{"compound": "gas-phase dissociation Te(NH2)(NEtMe) → Te(NH2) + NEtMe", "method": "B2GP-PLYP-D3(BJ)//ωB97X-D3(BJ)", "remark": "not checked against measurements", "bond dissociation energy at 0 K [eV]": 1.85}
{"compound": "methylated amorphous SiO2 (a model of SiOCH), with 2.8 Si-CH3 and 1.4 OH per nm²", "system": "reaction OH* + MeSO3H → O3SMe* + H2O (MeSO3H = methanesulfonic acid), 1.45 nm² cell, gas at 10 Pa", "method": "transition-state theory on r²SCAN+rVV10", "remark": "this method missed its lab check on sticking probabilities; a higher saddle may lie on the way; a lower path may exist; one patch of a glass that a learned potential made; the saddle covers only part of the step; the slab may have a lower form", "Arrhenius activation energy of the reaction from the adsorbed state (250 °C) [eV]": 0.93, "log10 of the prefactor of the reaction from the adsorbed state in s⁻¹ (250 °C)": 12.3, "log10 of the rate constant of the reaction from the adsorbed state in s⁻¹ (250 °C)": 3.3, "log10 of the reverse rate constant in s⁻¹ (250 °C)": 4.8, "log10 of the reaction probability per collision (250 °C)": -6.0}
{"compound": "amorphous In-Ga oxide (In:Ga = 1:1)", "system": "Ga atom (bonded to 4 O; 4.00 Å from the defect) at an O vacancy holding two H (charge 0; as two H on metals; the missing O was bonded to 2 In and 1 Ga; nearest metals Ga at 1.9 Å, In at 2.1 Å, In at 2.2 Å, Ga at 3.6 Å and In at 3.7 Å)", "method": "HSE06 on r²SCAN geometries", "remark": "such values missed their lab check; a learned potential made the glass", "quadrupole coupling C_Q of ⁷¹Ga [MHz]": -10.4}
{"compound": "GaN(0001) surface with 75% of the surface Ga sites terminated by NH2 and 25% by NH3", "system": "band of the torsion of NH2 bonded to Ga (mixed with the Ga-N stretch of NH2 bonded to Ga; the 2nd highest in wavenumber of 4 such; 2 modes per cell), 1.0 nm² cell", "method": "r²SCAN+rVV10", "remark": "the slab has an unscreened polarization field", "harmonic wavenumber of the band's lowest mode [cm-1]": 525, "harmonic wavenumber of the band's highest mode [cm-1]": 529}
{"compound": "bare Mo(110) surface", "system": "dicarbonyl(methylcyclopentadienyl)(nitrosyl)molybdenum adsorbed, 1.12 nm² cell", "method": "r²SCAN+rVV10", "remark": "the adsorbed molecule has a nearly broken bond", "change in the cell's dipole moment on adsorption (positive if its positive end points outward) [e Å]": 0.53, "change in work function on adsorption [eV]": -0.90, "zero-point correction to the adsorption energy [eV]": -0.07, "harmonic entropy of adsorption (250 °C, 1 bar) [J/(mol K)]": -259}
{"compound": "bare W(110)", "system": "reaction SiMe3(NMe2) → C5H14NSi* + H* (by C-H scission; SiMe3(NMe2) = (dimethylamino)trimethylsilane), 1.13 nm² cell, gas at 10 Pa", "method": "transition-state theory on optB88-vdW//r²SCAN+rVV10", "remark": "r2SCAN+rVV10 missed its lab check on sticking probabilities", "Arrhenius activation energy of the reaction from the adsorbed state (250 °C) [eV]": 0.32, "log10 of the rate constant of the reaction from the adsorbed state in s⁻¹ (250 °C)": 8.9, "log10 of the reverse rate constant in s⁻¹ (250 °C)": 0.7, "log10 of the reaction probability per collision (250 °C)": -0.2}
{"compound": "amorphous Si3N4 with 4.3 NH2 and 4.3 NH per nm²", "system": "etch step (*N)3SiF + HF(g) + H2O(g) → (*N)2SiF2 + *NH + H2O(g) (HF breaking the Si-N back bond, with H2O as the proton's relay), at a site where one Si atom starts bonded to F at 1.59, N at 1.73, N at 1.76, N at 1.78 Å, 1.16 nm² cell", "method": "r²SCAN+rVV10", "remark": "not checked against measurements; one patch of a glass that a learned potential made; one site of one small amorphous model; the surface is metastable, as it has a lower form", "co-adsorption energy of both molecules before reaction (negative if bound) [eV]": -1.53, "reaction energy (from the separated reactants to the separated products, at the best site found) [eV]": -2.09}
{"compound": "the reaction Al(Me-amd)(CH3)2* → Al(Me-amd)(CH3)* + CH3* on Rh(111)", "system": "Me-amd: N,N'-dimethylacetamidinate", "method": "rev-vdW-DF2", "remark": "this method puts whole depositions too far uphill", "reaction energy (each species adsorbed separately) [eV]": -0.47}
{"compound": "(Mg, W) co-doped SrTiO3 perovskite (1 Mg and 1 W on Ti sites per 4 f.u.)", "system": "lowest arrangement found, stress-free, space group P-1", "method": "r²SCAN+rVV10", "remark": "not checked against measurements; its symmetry isn't settled", "calculated band gap [eV]": 2.56}
{"compound": "clean (001) face of TiSi2 in the C54 structure", "system": "F atom (bonded to Ti of the surface; one of 2 alike) of reacted MoF6 (split into F4Mo (on Si and Ti) and 2 × F (on Ti)), coverage 0.64 per nm²", "method": "r²SCAN ΔSCF on r²SCAN+rVV10 geometries", "remark": "its lab check passed, but had no case like this; the thin slab distorts; the surface is metastable, as it has a lower form; other products may be lower", "core-level F 1s binding energy (from the Fermi level, calibrated to one measured line) [eV]": 683.60}
{"compound": "bixbyite indium oxide", "space_group": "#206", "system": "F–C defect pair (F_O–C_O), in its lowest form at each charge", "method": "HSE06 hybrid DFT", "remark": "its two charges lie on unlike sites or axes; a charge isn't stable at this strain; not checked against measurements", "transition level above the valence band top at +2% biaxial strain in the (001) plane in the most favourable orientation (+1/-1) [eV]": 2.561}
{"compound": "monoclinic HZO (HfZrO4)", "space_group": "#4", "system": "Si atom occupying an O lattice site, an ordered alloy, on the 2a site with 2 Zr + 1 Hf + 1 O neighbours at a mean 2.21 Å, with the pure elements as reservoirs", "method": "r²SCAN with HSE06 band edges", "remark": "an unsure finite-size correction; not checked against measurements", "formation energy with Fermi level in mid gap [eV]": 5.91, "most stable charge with Fermi level in mid gap [e]": 6}